First-principles data

W at the Σ19(331)[1-10] STGB in fcc Cu, 1.11 nm² per solute atom | GGA-PBEsol (remark: only its sign in r2SCAN was checked against measurements) | Rice-Wang strengthening energy per solute atom (positive = strengthening, negative = embrittling), solute in its most stable site on either fracture surface 0.23 eV
gas-phase oxygen transfer Ir(acac)(cod) + N2O → IrO(acac)(cod) + N2, acac: acetylacetonate, cod: 1,5-cyclooctadiene | PBE0-D3(BJ)//ωB97X-D3(BJ) (remark: the same calculation in ωB97M-V missed its lab check on activation energies; strong spin-orbit coupling is left out; a far lower saddle may exist) | Δ‡H at 298 K (triplet PES, referenced to separated reactants) 163.4 kJ/mol
amorphous oxide with a metal composition of In:Ga:Zn = 1:2:1, O atom (bonded to 3 Ga; 3.23 Å from the defect) at interstitial H (charge -1; as a hydroxyl; nearest metals Ga at 2.5 Å, In at 2.7 Å, In at 3.0 Å, Ga at 3.1 Å and Zn at 3.1 Å) | r²SCAN (remark: not checked against measurements; a learned potential made the glass; it may ionize in a larger cell; metals trap two of the electrons, and in HSE06 such forms are almost never as stable as charge +1; without the cell's charged background, about 0.2 eV higher per unit of positive charge; with the core hole its sign may differ) | ΔE$_B$(O 1s, initial state) with respect to the pristine-film O average 0.27 eV | change in the atom's initial-state O 1s binding energy on introducing the defect 0.24 eV
F_O defect in a-In-Zn-O (In/Zn = 2/1), mean across sites | HSE (remark: a learned potential made the glass; not checked against measurements; a lower hop is often missed; one hop doesn't show how mobile it is; the sites that gave a value needn't be typical) | minimum single-hop activation energy for F migration, q = +1 1.27 eV